First-principles data

Formula; Space group; System; Method; Remark; Surface energy γ [J/m2]
lithium orthoniobate (110) surface; Pmn21, orthorhombic; 8.5 Å thick film; mBEEF; doubtful: it includes the strain energy of another functional's geometry; 0.50
InY3S (100) surface; Cmcm, orthorhombic; 5.8 Å thick film; HSE06 hybrid DFT; doubtful: it includes the strain energy of another functional's geometry; 1.18
NiRhNb (100) surface; Amm2, orthorhombic; 5.8 Å thick film; MS0; doubtful: it includes the strain energy of another functional's geometry; 2.56
LuRbFr2F6 (110) surface; Fm-3m, cubic; 13.6 Å thick film; HSE06 hybrid DFT; -; 0.23
CoPd; P-3m1; (10-10) surface, 4.6 Å film; HSE06 hybrid DFT; doubtful: it includes the strain energy of another functional's geometry; 1.64
B2 TlLi (110) surface; -; 12.1 Å thick film; MACE-MPA-0 (machine-learned potential); -; 0.45
orthorhombic platinum silicide (001) surface; Pnma, orthorhombic; 11.8 Å thick film; DFT-LDA; doubtful: it includes the strain energy of another functional's geometry; 1.83
LaIr2In2; I4/mmm; (100) surface, 4.3 Å film; HSE06 hybrid DFT; doubtful: it includes the strain energy of another functional's geometry; 1.05
InPdBa (010) surface; C2/m, monoclinic; 4.7 Å thick film; PET-OMat-S (machine-learned potential); -; 0.61
Cs4HgP2; R-3m; (11-20) surface, 15.3 Å film; r2SCAN meta-GGA; -; 0.25
Na3Ba3PBi2 (10-10) surface; P-62m, hexagonal; 7.2 Å thick film; r2SCAN meta-GGA; -; 0.63
In3Se2 (100) surface; Fdd2, orthorhombic; 12.1 Å thick film; DFT (PBEsol); -; 0.31